compound; symmetry; system; functional; result
cubic Rb2PdH6; Fm-3m, #225; -; WC; volume per atom 16.9 Å³ per atom
TaW3Se8; Pmm2; -0.8% biaxial strain in the (010) plane; r2SCAN+D3(BJ); "maximum distance from W to its first-shell neighbors 2.538 Å; ε_⊥ (normal to the (010) plane) 0.303 %"
tetragonal Ti2Co2Ag; P4/mbm, #127; -; r²SCAN; "elastic constant C33 312.4 GPa; elastic constant C44 63.49 GPa; Hill-averaged Poisson ratio 0.309; polycrystalline longitudinal elastic wave velocity v_l 5.834 km s⁻¹; transverse elastic wave velocity in the polycrystal 3.069 km s⁻¹; elastic-constant Debye temperature T_D 426.4 K"
orthorhombic Al2In2SbTe3; Imm2, #44; -; PBEsol; "cell length a 5.937 Å; lattice constant b 5.991 Å; c-axis lattice parameter 11.86 Å; density ρ 6.203 g/cc; nearest-neighbor distance averaged over all atoms 2.866 Å"